G0W0@ωB97X-D3(BJ)//ωB97X-D3(BJ) run on gaseous Al(C5Me5)Me2, name: dimethyl(pentamethylcyclopentadienyl)aluminium (remark: not checked against measurements) finished: vertical ionization energy from occupied level 2 (counted from the HOMO, degenerate levels as one) = 8.3 eV, vertical ionization energy from occupied level 3 (counted from the HOMO, degenerate levels as one) = 9.6 eV, vertical ionization energy from occupied level 4 (counted from the HOMO, degenerate levels as one) = 10.7 eV, vertical ionization energy from occupied level 5 (counted from the HOMO, degenerate levels as one) = 11.8 eV, vertical ionization energy from occupied level 6 (counted from the HOMO, degenerate levels as one) = 12.7 eV, vertical ionization energy from occupied level 7 (counted from the HOMO, degenerate levels as one) = 12.8 eV
G0W0@ωB97X-D3(BJ)//ωB97X-D3(BJ) run on gaseous SnF4(PH3), name: tetrafluoro(phosphine)tin (remark: not checked against measurements) finished: vertical ionization energy from occupied level 2 (counted from the HOMO, degenerate levels as one) = 14.3 eV, vertical ionization energy from occupied level 3 (counted from the HOMO, degenerate levels as one) = 14.8 eV, vertical ionization energy from occupied level 4 (counted from the HOMO, degenerate levels as one) = 16.0 eV, vertical ionization energy from occupied level 5 (counted from the HOMO, degenerate levels as one) = 16.2 eV, vertical ionization energy from occupied level 6 (counted from the HOMO, degenerate levels as one) = 18.6 eV, vertical ionization energy from occupied level 7 (counted from the HOMO, degenerate levels as one) = 23.3 eV
G0W0@ωB97X-D3(BJ)//ωB97X-D3(BJ) run on gaseous CdH2, name: cadmium dihydride (remark: not checked against measurements) finished: vertical ionization energy from occupied level 2 (counted from the HOMO, degenerate levels as one) = 11.8 eV, vertical ionization energy from occupied level 3 (counted from the HOMO, degenerate levels as one) = 18.2 eV, vertical ionization energy from occupied level 4 (counted from the HOMO, degenerate levels as one) = 18.6 eV
G0W0@ωB97X-D3(BJ)//ωB97X-D3(BJ) run on gaseous SnMe(CF3), name: methyl(trifluoromethyl)tin (remark: not checked against measurements) finished: vertical ionization energy from occupied level 2 (counted from the HOMO, degenerate levels as one) = 10.6 eV, vertical ionization energy from occupied level 3 (counted from the HOMO, degenerate levels as one) = 14.4 eV, vertical ionization energy from occupied level 4 (counted from the HOMO, degenerate levels as one) = 14.4 eV, vertical ionization energy from occupied level 5 (counted from the HOMO, degenerate levels as one) = 14.4 eV, vertical ionization energy from occupied level 6 (counted from the HOMO, degenerate levels as one) = 14.8 eV, vertical ionization energy from occupied level 7 (counted from the HOMO, degenerate levels as one) = 15.1 eV
G0W0@ωB97X-D3(BJ)//ωB97X-D3(BJ) run on gaseous InMe2(iPr), name: isopropyldimethylindium (remark: not checked against measurements) finished: vertical ionization energy from occupied level 2 (counted from the HOMO, degenerate levels as one) = 9.2 eV, vertical ionization energy from occupied level 3 (counted from the HOMO, degenerate levels as one) = 11.9 eV, vertical ionization energy from occupied level 4 (counted from the HOMO, degenerate levels as one) = 11.9 eV, vertical ionization energy from occupied level 5 (counted from the HOMO, degenerate levels as one) = 12.4 eV, vertical ionization energy from occupied level 6 (counted from the HOMO, degenerate levels as one) = 13.5 eV, vertical ionization energy from occupied level 7 (counted from the HOMO, degenerate levels as one) = 13.9 eV
G0W0@ωB97X-D3(BJ)//ωB97X-D3(BJ) run on gaseous InCl2(dmae), name: dichloro(2-dimethylaminoethoxo)indium (remark: not checked against measurements) finished: vertical ionization energy from occupied level 2 (counted from the HOMO, degenerate levels as one) = 10.3 eV, vertical ionization energy from occupied level 3 (counted from the HOMO, degenerate levels as one) = 11.0 eV, vertical ionization energy from occupied level 4 (counted from the HOMO, degenerate levels as one) = 11.1 eV, vertical ionization energy from occupied level 5 (counted from the HOMO, degenerate levels as one) = 11.4 eV, vertical ionization energy from occupied level 6 (counted from the HOMO, degenerate levels as one) = 11.7 eV, vertical ionization energy from occupied level 7 (counted from the HOMO, degenerate levels as one) = 12.1 eV
G0W0@ωB97X-D3(BJ)//ωB97X-D3(BJ) run on gaseous SnH2(C2H4), name: (ethylene)dihydridotin (remark: not checked against measurements) finished: vertical ionization energy from occupied level 2 (counted from the HOMO, degenerate levels as one) = 10.4 eV, vertical ionization energy from occupied level 3 (counted from the HOMO, degenerate levels as one) = 11.3 eV, vertical ionization energy from occupied level 4 (counted from the HOMO, degenerate levels as one) = 13.9 eV, vertical ionization energy from occupied level 5 (counted from the HOMO, degenerate levels as one) = 15.3 eV, vertical ionization energy from occupied level 6 (counted from the HOMO, degenerate levels as one) = 15.6 eV, vertical ionization energy from occupied level 7 (counted from the HOMO, degenerate levels as one) = 17.1 eV
G0W0@ωB97X-D3(BJ)//ωB97X-D3(BJ) run on gaseous SnH2(PH3), name: dihydrido(phosphine)tin (remark: not checked against measurements) finished: vertical ionization energy from occupied level 2 (counted from the HOMO, degenerate levels as one) = 10.2 eV, vertical ionization energy from occupied level 3 (counted from the HOMO, degenerate levels as one) = 11.2 eV, vertical ionization energy from occupied level 4 (counted from the HOMO, degenerate levels as one) = 15.0 eV, vertical ionization energy from occupied level 5 (counted from the HOMO, degenerate levels as one) = 15.5 eV, vertical ionization energy from occupied level 6 (counted from the HOMO, degenerate levels as one) = 22.2 eV